DFT results

Task: estimate the HSE06 on r²SCAN+rVV10 geometries result for polar orthorhombic (Pca21) ZrO2 with Se on 6.25% of the anion sites (stress-free Zr32O60Se4 supercell, uniform ferroelectric switching through the tetragonal phase) (remark: the tetragonal structure is no minimum here, so the path may pass by others).
Answer: calculated band gap (at the transition state) 3.0 eV

Q: What does harmonic transition-state theory on r²SCAN+rVV10//rev-vdW-DF2 give for the reaction Ru(cymene)(tmm)* → Ru(cyclo[C(CH(CH3)2)CHCHC(CH2)CHCH])(tmm)* + H* on Ru(0001) precovered with 5.0 O per nm² (1.59 nm² cell, cymene: p-cymene, tmm: trimethylenemethane) (remark: the same calculation in rev-vdW-DF2 missed its lab check on clean surfaces' barriers; may be too fast, as any rise to the separated fragments isn't counted)?
A: The log10 of the forward rate constant in s⁻¹ (200 °C) is 9.8, the log10 of the forward rate constant in s⁻¹ (300 °C) is 10.4 and the log10 of the forward rate constant in s⁻¹ (400 °C) is 10.9.

Task: estimate the DFT (r2SCAN) result for Co on Al's site in PtAl2 [Fm-3m].
Answer: Bader charge of Co 0.37 e, magnetic moment of Co 1.99 μB, relaxation volume -2.2 Å³, shortest Co-Pt distance 2.55 Å and shortest Co-Al distance 2.91 Å

Task: estimate the RPBE//rev-vdW-DF2 result for the reaction SiHCl3* → SiCl3* + H* on Si-terminated C54-TiSi2(111) precovered with 3.9 (Cp) per nm² (supercell area of 1.82 nm²) (remark: the layer has a lower arrangement that the search missed; DFT didn't follow the whole path; the saddle is mainly another motion than the bond's breaking; the reactant is unbound in this method, so this means little).
Answer: activation barrier from the adsorbed reactant 2.25 eV

Q: What does HISS + one-dimensional multiphonon theory with HSE06 coupling give for a substitutional Hf impurity at the Y site (Hf_Y) in cubic yttrium(III) oxide (Y site, CN = 6 (O), d_avg = 2.28 Å, M = 1 μB (q = 0), 0 μB (q = -1), metastable at q = 0) (remark: a lower electronic state was found; such values missed their lab check badly, and real capture can be far faster)?
A: The direct multiphonon capture cross-section at 300 K (electron capture at charge 0) is 2.9e-16 cm².

Task: estimate the optB86b-vdW on r²SCAN geometries result for Ga migration by the interstitial mechanism in MoP [P-6m2] (remark: not checked against measurements).
Answer: migration barrier (within the (001) plane) 0.85 eV, migration barrier (in all three dimensions) 0.91 eV and solution energy at the highest saddle (against bulk Ga) 6.34 eV

Task: estimate the DFT (r2SCAN) result for an O atom (bonded to 1 In and 3 Ga; to 1 In and 2 Ga without the defect; 3.96 Å from the defect) at interstitial H (charge -1; as H on metal; nearest metals Ga at 1.5 Å, Ga at 2.6 Å, Ga at 2.7 Å, In at 2.8 Å and Ga at 3.1 Å) in amorphous indium-gallium oxide (1:5 In:Ga) (remark: not checked against measurements; a learned potential made the glass; usually not the lowest form at this charge; includes a lasting rearrangement of the glass; without the cell's charged background, about 0.2 eV higher per unit of positive charge; with the core hole its sign may differ).
Answer: initial-state O 1s binding-energy shift (relative to its element's mean in the defect-free film) 0.22 eV and initial-state O 1s binding-energy shift (relative to the same atom without the defect) 0.31 eV

Task: estimate the DFT (r2SCAN) result for an Al–O defect pair (Al_Si–O_i) in diamond cubic elemental silicon (μ_tot(q = +1) = 0 μB, μ_tot(q = 0) = 1 μB) (remark: one charge is never the lowest (negative U); one charge would lose its carrier to a band; one vibration describes it poorly; from an extrapolated curve; such values missed their lab check).
Answer: Huang Rhys factor (charge +1, from the geometry of charge 0) 8.2 and Huang Rhys factor (charge 0, from the geometry of charge +1) 42

Q: What does ωB97M-V//ωB97X-D3(BJ) give for the gas-phase dissociation YH(OiPr)2 → Y(OiPr)2 + H (remark: not checked against measurements)?
A: The bond dissociation energy at 0 K is 3.03 eV.

Task: estimate the DD-PBE0 on HSE06 geometries result for an Al–Y defect pair (Al_Zr–Y_Zr) in monoclinic zirconium oxide [P2_1/c, #14] (charge -1, spin 1/2, about C1 symmetry, nucleus: Zr with 7 O at 2.08 to 2.22 Å, 3.2 Å from the atom with the most spin) (remark: this charge is never the stable one).
Answer: quadrupole coupling eQVzz/h of ⁹¹Zr -22.3 MHz and net spin on the atom (in its Voronoi cell) -0.005 electrons

Task: estimate the optB88-vdW//rev-vdW-DF2 result for the formation of Al(CH3)2* and Cl* from Al(CH3)2Cl* on the Al/Ir-terminated IrAl(110) slab with Al preadsorbed at an areal density of 3.9 nm⁻² (supercell area of 1.02 nm²) (remark: the same calculation in rev-vdW-DF2 missed its lab check on clean surfaces' barriers).
Answer: energy of the transition state relative to the gas-phase reactant -1.44 eV

Q: What does DFT-PBEsol give for a kink in the step along [1-11] on the (110) surface of RuAl [Pm-3m] (unreconstructed, from the vicinal (10 7 -2) surface with kinks 12.0 Å apart and terraces 8.9 Å wide, the sort of kink that has 0.5 more Al atoms than the crystal and its terraces would have, for the Al atom with 8 neighbours within 3.09 Å)?
A: The outward displacement from the bulk site (normal to the vicinal surface) is -0.09 Å and the mean change in its bond lengths from the bulk is -1.8 %.

Task: estimate the DFT (r2SCAN) result for a Zn atom (neighbours O at 1.94, 1.95 and 1.99 Å; H at 1.70 Å; nearest metal In at 3.04 Å; 1.7 Å from the defect) at an O vacancy holding one H (charge -1; as H on metal; the missing O was bonded to 2 In and 2 Zn; nearest metals Zn at 1.8 Å, Zn at 1.9 Å, In at 2.1 Å, In at 2.6 Å and Zn at 3.7 Å) in a-InGaZnO (In:Ga:Zn = 3:1:1) (remark: such values missed their lab check; a learned potential made the glass; it may ionize in a larger cell; metals trap two of the electrons, and in HSE06 such forms are almost never as stable as charge +1).
Answer: quadrupole coupling C_Q of ⁶⁷Zn 5.9 MHz and field-gradient asymmetry η 0.66

Q: What does DFT-PBEsol give for a perfect crystal of fcc Cu (smallest cell, too small to slip, elongated along the normal to (320) at 0 K without lateral cell relaxation or shear, tensile stress counted positive)?
A: The normal stress (at 36% strain) is 23.1 GPa, the normal stress (at 36.75% strain) is 23.1 GPa, the normal stress (at 37.5% strain) is 23.1 GPa, the normal stress (at 39% strain) is 23.1 GPa, the normal stress (at 42% strain) is 23.0 GPa and the normal stress (at 45% strain) is 22.9 GPa.

Task: estimate the r²SCAN on HSE06 geometries result for a Sn–H defect pair (Sn_Ga–H_i) in wurtzite gallium mononitride [P6_3mc, #186] (charge +1, spin 1/2, about Cs symmetry, nucleus: Ga with 4 N at 1.93 to 1.95 Å, 3.27 Å from the atom with the most spin, mean of 2 alike) (remark: this charge is never the stable one).
Answer: quadrupole coupling eQVzz/h of ⁶⁹Ga 8.45 MHz and net spin on the atom (in its Voronoi cell) 0.007 electrons

Task: estimate the r²SCAN+rVV10 result for a short-circuited Rh(111)/Hf0.5Zr0.5O2(111)/Rh(111) capacitor with the film in the ferroelectric Pca2_1 phase (6 cation planes thick, ordered alloy, fcc Rh strained to fit the film, abrupt single-domain model, polarization counted from cubic fluorite, with 1/2 H added for each outermost cation at its top interface, at the bottom electrode) (remark: this method missed its lab check; includes any change in the interface's bonding).
Answer: change in the electron barrier on polarization switching (pointing away from the electrode minus toward it) -0.12 eV and effective screening length -0.017 Å